Simulation summary

[PET-OMat-S (machine-learned potential)] CuHfNS (R-3m, no. 166): single-crystal elastic constant C44 = 62.46 GPa, Poisson's ratio (Voigt–Reuss–Hill average) = 0.337, longitudinal wave velocity of the polycrystalline aggregate = 4.962 km/s, v_t (polycrystal) = 2.458 km/s, Debye temperature Θ_D from the average sound velocity = 339.8 K
[PET-MAD-S 1.6 (machine-learned potential)] AgHg2BSe4 (I-4): single-crystal elastic constant C44 = 25.09 GPa, Poisson's ratio (Voigt–Reuss–Hill average) = 0.350, longitudinal wave velocity of the polycrystalline aggregate = 3.449 km/s, v_t (polycrystal) = 1.656 km/s, Debye temperature Θ_D from the average sound velocity = 191.8 K
[SevenNet-l3i5+D3(BJ) (machine-learned potential)] MgS2C2O6F6 (R-3, no. 148): single-crystal elastic constant C44 = 5.76 GPa, Poisson's ratio (Voigt–Reuss–Hill average) = 0.207
[MACE-MPA-0+D3(BJ) (machine-learned potential)] ordered CdGe0.5Si0.5P2 (I-4, no. 82): single-crystal elastic constant C44 = 35.65 GPa, Poisson's ratio (Voigt–Reuss–Hill average) = 0.352, longitudinal wave velocity of the polycrystalline aggregate = 5.211 km/s, v_t (polycrystal) = 2.493 km/s, Debye temperature Θ_D from the average sound velocity = 299.0 K
[PET-OMat-S (machine-learned potential)] LaAuZn2Ge (I4mm, no. 107): single-crystal elastic constant C44 = 43.28 GPa, Poisson's ratio (Voigt–Reuss–Hill average) = 0.316, longitudinal wave velocity of the polycrystalline aggregate = 3.779 km/s, v_t (polycrystal) = 1.959 km/s, Debye temperature Θ_D from the average sound velocity = 238.2 K
[SevenNet-l3i5 (machine-learned potential)] SrCaZrPbO6 (R3, no. 146): single-crystal elastic constant C44 = 54.54 GPa, largest normal-mode wavenumber at the simulation cell's Brillouin-zone center = 677.8 cm-1, ΔE_mix vs. R3 Ca2ZrPbO6 and R3 Sr2ZrPbO6 = 9.225 meV per atom, Poisson's ratio (Voigt–Reuss–Hill average) = 0.301, longitudinal wave velocity of the polycrystalline aggregate = 5.683 km/s, v_t (polycrystal) = 3.034 km/s
[MACE-MPA-0 (machine-learned potential)] Ca2Ir2GaGe (P4mm): single-crystal elastic constant C44 = 28.49 GPa, Poisson's ratio (Voigt–Reuss–Hill average) = 0.265, longitudinal wave velocity of the polycrystalline aggregate = 3.761 km/s, v_t (polycrystal) = 2.126 km/s, Debye temperature Θ_D from the average sound velocity = 254.7 K
[MACE-MPA-0 (machine-learned potential)] Au5CuBi4 (I4, no. 79): single-crystal elastic constant C44 = 11.59 GPa, Poisson's ratio (Voigt–Reuss–Hill average) = 0.418, longitudinal wave velocity of the polycrystalline aggregate = 2.614 km/s, v_t (polycrystal) = 0.982 km/s, Debye temperature Θ_D from the average sound velocity = 116.2 K
[DFT (PBEsol)] BaMnIn3 (Pm-3m, no. 221): single-crystal elastic constant C44 = 17.96 GPa, largest atomic spin magnetic moment = 1.864 μB, Poisson's ratio (Voigt–Reuss–Hill average) = 0.250, longitudinal wave velocity of the polycrystalline aggregate = 3.768 km/s, v_t (polycrystal) = 2.176 km/s, Debye temperature Θ_D from the average sound velocity = 242.3 K
[PET-OMAD-S (machine-learned potential)] Ta2NbSi2 (P4/mbm): single-crystal elastic constant C44 = 120.3 GPa, Poisson's ratio (Voigt–Reuss–Hill average) = 0.264, longitudinal wave velocity of the polycrystalline aggregate = 5.546 km/s, v_t (polycrystal) = 3.140 km/s, Debye temperature Θ_D from the average sound velocity = 416.9 K
[PET-OMat-S (machine-learned potential)] YCo4Sn6 (I-42m, no. 121): single-crystal elastic constant C44 = 51.36 GPa, Poisson's ratio (Voigt–Reuss–Hill average) = 0.281, longitudinal wave velocity of the polycrystalline aggregate = 4.574 km/s, v_t (polycrystal) = 2.524 km/s, Debye temperature Θ_D from the average sound velocity = 312.5 K
[DFT (PBEsol)] Cr4AgZnS8 (F-43m, no. 216): single-crystal elastic constant C44 = 34.20 GPa, largest atomic spin magnetic moment = 2.633 μB, Poisson's ratio (Voigt–Reuss–Hill average) = 0.362